Compound & Symmetry & System & Theory & Remark & Step dipole moment per repeat unit (positive when it reduces the work function) [D] \\
\hline
TiN & #225 & close-packed A-type step (square microfacet) on the Ti-terminated (111) surface, unreconstructed, one layer high, from the vicinal (112) surface with terraces 6.9 Å wide, lowest-energy edge termination in PBEsol at midway chemical potentials, whose least coordinated atom is N with 3 neighbours, with 1.3 more N atoms per period than the crystal and its terraces would have & PBEsol & such dipoles came out smaller than the few measured ones & 0.464 \\
Ni & #225 & [010] step on the (100) surface, unreconstructed, one layer high, from the vicinal (501) surface with terraces 8.7 Å wide & PBEsol & such dipoles came out smaller than the few measured ones & 0.185 \\